Calculated properties

Compound	Symmetry	Theory	Remark	top zone-centre optical mode [cm^-1]
cubic AlAgNiTa	F-43m	vdW-DF3-opt1	without LO-TO splitting	298
trigonal Al2In3BAs6	P3m1	MACE-MPA-0 (machine-learned potential)	without LO-TO splitting	467
orthorhombic Pb2CdPd3Y3	Amm2	PET-OMat-S (machine-learned potential)	without LO-TO splitting	150
Ti2Au3	Cmcm	PET-OMat-S (machine-learned potential)	without LO-TO splitting	224
tetragonal CoPdPtFe	I-4m2	SevenNet-l3i5 (machine-learned potential)	without LO-TO splitting	224
triclinic C8H6IN	P-1	rVV10	without LO-TO splitting	3120
LiIn2GaI4	P2/m	PET-OMat-S (machine-learned potential)	without LO-TO splitting	138
orthorhombic BiSbTe	Pnma	vdW-DF2	without LO-TO splitting	157
tetragonal Zn3Ti2Hf	P4/mmm	PET-OMat-S (machine-learned potential)	without LO-TO splitting	240
monoclinic Pb7STe6	C2/m	SevenNet-0 (machine-learned potential)	without LO-TO splitting	149
orthorhombic Ga2In3P2As3	Imm2	PET-OMat-S (machine-learned potential)	without LO-TO splitting	318
tetragonal Ni4PdPtFe2	P4/mmm	DFT-r2SCAN	without LO-TO splitting	256
tetragonal Bi2Zn2Ba	I4/mmm	MACE-MPA-0 (machine-learned potential)	without LO-TO splitting	186
cubic CuTi3	Pm-3m	DFT-PBEsol	without LO-TO splitting	275
orthorhombic AlCoRuTi	Pmmm	DFT-r2SCAN	without LO-TO splitting	397
KInS	Cmcm	DFT-r2SCAN	without LO-TO splitting	276